Q: What does r2SCAN+rVV10 on rescaled r2SCAN geometries give for Ar at a vacancy trap on the Rh sublattice of rhodium monosilicide (RhSi) (space group Pnma) (remark: not checked against measurements; the small cell strains the interstitial, raising its energy)?
A: The log10 of the vacancies per host atom needed to trap half of the Ar (100 °C) is -51.1, the log10 of the vacancies per host atom needed to trap half of the Ar (400 °C) is -28.5 and the log10 of the vacancies per host atom needed to trap half of the Ar (800 °C) is -18.0.